Calculated properties

Calculations on C$_{17}$H$_{22}$B$_{10}$ [P-1] with HSE06+D3(BJ) (remark: doubtful) yield a hole conductivity effective mass (directional harmonic mean) of 5.146 m_0.

Calculations on Al6Se5S [P3m1] (at 2 GPa) with r2SCAN+D4 yield a hole conductivity effective mass (directional harmonic mean) of 0.444 m_0.

With TASK, we obtain for C$_4$H$_4$I$_2$ZnN$_2$ [Imma] (at 6 GPa) a hole conductivity effective mass (directional harmonic mean) of 0.466 m_0.

Calculations on K$_2$BaPb$_2$Te$_4$ [C2/m] with AM05 yield a hole conductivity effective mass (directional harmonic mean) of 0.473 m_0.

With LDA, we obtain for GeClBr [C2/m] (at 4 GPa) a hole conductivity effective mass (directional harmonic mean) of 0.939 m_0.

With r2SCAN, we obtain for α-Si3N4 [P31c] (+1.8% shear strain between [0001] and [11-20]) (remark: doubtful) a hole conductivity effective mass (directional harmonic mean) of 1.365 m_0.

With LDA, we obtain for K$_4$In$_4$As$_3$P [P1] (remark: doubtful: the gap is so narrow that the bands may be inverted) a hole conductivity effective mass (directional harmonic mean) of 0.747 m_0.

Calculations on Bi$_3$InS$_2$Te$_4$ [R3m] with r2SCAN+D3(BJ) yield a hole conductivity effective mass (directional harmonic mean) of 0.339 m_0.

With PBEsol, we obtain for Sr2Ca2AsBiO [I4mm] (+3% biaxial strain in the (110) plane) (remark: doubtful) a hole conductivity effective mass (directional harmonic mean) of 0.270 m_0.

With LDA, we obtain for C$_{18}$H$_8$N$_4$O$_2$ [C2/m] (at 4 GPa) a hole conductivity effective mass (directional harmonic mean) of 1.413 m_0.

Calculations on Rb$_2$SnSb$_2$ [Ibam] with r2SCAN yield a hole conductivity effective mass (directional harmonic mean) of 0.996 m_0, a polycrystalline shear modulus in the Voigt-Reuss-Hill approximation of 6.04 GPa, a Hill-averaged Young's modulus of 16.01 GPa, a Poisson's ratio (Hill) of 0.325 and a longitudinal acoustic velocity (polycrystalline average) of 2.405 km s⁻¹.

Calculations on Ge3Si [C2/m] (+1.5% uniaxial strain along [100]) with r2SCAN yield a hole conductivity effective mass (directional harmonic mean) of 0.105 m_0.